First-principles data

180°-twisted HfS2 bilayer with AbC CbA stacking, at 2 GPa vertical pressure, sites listed from the bottom up, capitals for anions; r2SCAN+rVV10 (remark: not checked against measurements); energy (enthalpy) relative to AbC AcB stacking 127.49 meV per unit cell; interlayer spacing between the facing atomic planes 3.311 Å
antiparallel SnS2 bilayer at the midpoint of the sliding path from AbC AcB to AbC BaC, at 1 GPa vertical pressure, sites listed from the bottom up, capitals for anions; HSE06-D3(BJ) on r2SCAN+rVV10 geometries (remark: not checked against measurements; sensitive to the layer spacing, which this method didn't relax); energy (enthalpy) relative to AbC AcB stacking 33.41 meV per unit cell
an antiparallel bilayer of PtS2 midway between AbC AcB and AbC BaC stacking, under a vertical pressure of 2 GPa, sites lettered from the bottom, anions in capitals; r2SCAN+rVV10 (remark: not checked against measurements); energy (enthalpy) relative to AbC AcB stacking 39.42 meV per unit cell; interlayer spacing between the facing atomic planes 2.802 Å
an antiparallel bilayer of SnSe2 in AbC CbA stacking, under a vertical pressure of 2 GPa, sites lettered from the bottom, anions in capitals; HSE06-D3(BJ) on r2SCAN+rVV10 geometries (remark: not checked against measurements; sensitive to the layer spacing, which this method didn't relax); energy (enthalpy) relative to AbC AcB stacking 273.39 meV per unit cell